Computed values

Al$_2$CoRh (space group P4/mmm) by BEEF-vdW -> calculated band gap 0.00 eV
Ba$_2$CaFe$_2$O$_9$Ru (space group P-3m1) by HSE06 -> calculated band gap 0.00 eV